Computed values

We ran MS-B86bl on FeGa<sub>2</sub>Al<sub>6</sub> (#189) and found that its DOS within ~0.2 eV of E<sub>F</sub> is 0.275 states/eV per atom, its spin polarization near the Fermi level is 9.12 % and its highest spin magnetic moment among all atomic sites is 0.633 μ_B.
We ran rev-vdW-DF2 on TaPt (001) (#51) (19.9 Å thick) and found that its DOS within ~0.2 eV of E<sub>F</sub> is 0.828 states/eV per atom.
When a (100) film of Ag8Cu (about 9 Å thick ({731} on the underlying cubic axes), with Zn for the outermost Ag) is calculated with DFT-r2SCAN, the DOS within ~0.2 eV of E<sub>F</sub> is 0.269 states/eV per atom.
When Y<sub>3</sub>Ag<sub>2</sub>Si<sub>4</sub> (#12) is calculated with DFT-r2SCAN, the DOS within ~0.2 eV of E<sub>F</sub> is 0.317 states/eV per atom.
We ran DFT-PBEsol on LaNiGa (P63/mmc) and found that its DOS within ~0.2 eV of E<sub>F</sub> is 0.896 states/eV per atom, its C11 is 100.4 GPa, its C12 is 112.5 GPa, its C13 is 67.27 GPa, its C33 is 64.92 GPa and its C44 is 8.39 GPa.
We ran DFT (LDA) on a (010)-cut slab of Ni<sub>2</sub>SnSb (film thickness ~10 Å, plane indexed on the ordered lattice, In replacing the outermost Sn atoms) and found that its DOS within ~0.2 eV of E<sub>F</sub> is 0.491 states/eV per atom.
We ran HISS on Nb<sub>6</sub>Mo<sub>5</sub>Ru (001) (#71) (6.8 Å thick) and found that its DOS within ~0.2 eV of E<sub>F</sub> is 0.833 states/eV per atom.
We ran DFT-PBEsol on Np<sub>2</sub>NSb (11-20) (#166) (5.0 Å thick) and found that its DOS within ~0.2 eV of E<sub>F</sub> is 3.272 states/eV per atom and its spin polarization near the Fermi level is 77.95 %.
When Pd<sub>3</sub>Cu<sub>7</sub> (#12) is calculated with BEEF-vdW, the DOS within ~0.2 eV of E<sub>F</sub> is 0.300 states/eV per atom.
When Y<sub>2</sub>AgSe (001) (#63) (8.3 Å thick) is calculated with HISS, the DOS within ~0.2 eV of E<sub>F</sub> is 0.526 states/eV per atom.
We ran DFT-PBEsol on Fe<sub>2</sub>PtAu (110) (#123) (7.6 Å thick) and found that its DOS within ~0.2 eV of E<sub>F</sub> is 0.851 states/eV per atom, its spin polarization near the Fermi level is -53.38 % and its highest spin magnetic moment among all atomic sites is 3.033 μ_B.
When Hf<sub>2</sub>AlSi<sub>2</sub> (#71) is calculated with r2SCAN+rVV10+SOC, the DOS within ~0.2 eV of E<sub>F</sub> is 0.378 states/eV per atom.
We ran DFT-PBEsol on the (11-20) surface of AlNbC2 (R-3m) (7.8 Å film) (remark: doubtful) and found that its DOS within ~0.2 eV of E<sub>F</sub> is 0.350 states/eV per atom.
When Ba<sub>2</sub>Sr<sub>7</sub> (#164) is calculated with DFT-r2SCAN, the DOS within ~0.2 eV of E<sub>F</sub> is 1.406 states/eV per atom.
We ran DFT-r2SCAN on MnFe<sub>2</sub>Ga (#71) and found that its DOS within ~0.2 eV of E<sub>F</sub> is 0.639 states/eV per atom, its ⟨v<sub>F</sub>⟩ is 3.205 10⁵ m/s, its spin polarization near the Fermi level is 2.28 % and its highest spin magnetic moment among all atomic sites is 2.474 μ_B.
When TaMo (#47) is calculated with DFT-PBEsol, the DOS within ~0.2 eV of E<sub>F</sub> is 0.617 states/eV per atom.